First-principles data

orthorhombic Ni₂GaAs(100) in Pmn2₁, 3.5 Å film by PBE → mean distance to the nearest neighbour 2.354 Å, distance between the film's outermost nuclei 2.604 Å, shortest distance between two atoms 2.335 Å
trigonal AuInTe₂(112̄0) in P3m1, 9.3 Å film by PBE → mean distance to the nearest neighbour 2.750 Å, distance between the film's outermost nuclei 8.007 Å, shortest distance between two atoms 2.647 Å
tetragonal Li₂MgZrO₄(100) in I4̄m2, 8.4 Å film by r²SCAN → mean distance to the nearest neighbour 2.042 Å, distance between the film's outermost nuclei 6.606 Å, shortest distance between two atoms 1.984 Å
Al2Cu, (101) film, about 8 Å thick, with Zn for the outermost Cu by PBEsol → mean distance to the nearest neighbour 2.502 Å, height between the outermost atoms 6.300 Å, distance from a replaced site to the nearest atom of the rest of the film 2.459 Å
orthorhombic Ce₂SiGe(100) in Pmn2₁, 3.9 Å film by LDA → mean distance to the nearest neighbour 2.682 Å, distance between the film's outermost nuclei 1.986 Å, shortest distance between two atoms 2.419 Å
cubic Rb₂NiF₆(110) in Fm3̄m, 5.9 Å film by PBEsol → mean distance to the nearest neighbour 2.022 Å, distance between the film's outermost nuclei 5.203 Å, shortest distance between two atoms 1.779 Å
Li2AgPb in F-43m, (110) surface, 4.7 Å film by PBEsol → mean distance to the nearest neighbour 2.738 Å, distance between the film's outermost nuclei 2.690 Å, shortest distance between two atoms 2.707 Å
monoclinic Ru₃Rh₄(100) in C2/m, 8.9 Å film by PBE → mean distance to the nearest neighbour 2.606 Å, distance between the film's outermost nuclei 7.937 Å, shortest distance between two atoms 2.543 Å
rhombohedral InBAs₂(112̄0) in R3m, 5.7 Å film by PBEsol → mean distance to the nearest neighbour 2.140 Å, distance between the film's outermost nuclei 4.544 Å, shortest distance between two atoms 1.791 Å
trigonal SnGe₂Se₂Te(112̄0) in P3m1, 6.2 Å film by PBE → mean distance to the nearest neighbour 2.609 Å, distance between the film's outermost nuclei 4.258 Å, shortest distance between two atoms 2.358 Å
AgCl, (001) thin film, about 11 Å thick, with Cu for the outermost Ag by r²SCAN → mean distance to the nearest neighbour 2.472 Å, height between the outermost atoms 8.145 Å, distance from a replaced site to the nearest atom of the rest of the film 2.307 Å
hexagonal close-packed Lu(0001), 16.1 Å film by PBEsol → mean distance to the nearest neighbour 3.314 Å, distance between the film's outermost nuclei 13.31 Å, shortest distance between two atoms 3.302 Å
TaW2 in P-3m1, (10-10) surface, 3.9 Å film by PBE → mean distance to the nearest neighbour 2.507 Å, distance between the film's outermost nuclei 2.297 Å, shortest distance between two atoms 2.374 Å
tetragonal NaAlGe(100) in P4/nmm, 4.2 Å film by PBEsol → mean distance to the nearest neighbour 2.631 Å, distance between the film's outermost nuclei 2.270 Å, shortest distance between two atoms 2.485 Å
CsCl-type RbI in Pm-3m, (110) surface, 15.4 Å film by PBEsol → mean distance to the nearest neighbour 3.738 Å, distance between the film's outermost nuclei 12.36 Å, shortest distance between two atoms 3.699 Å
PtSSe in C2/m, sheet, 3 layers by rev-vdW-DF2 → mean distance to the nearest neighbour 2.443 Å, height between the outermost atoms 12.80 Å, mean spacing of the layers 5.084 Å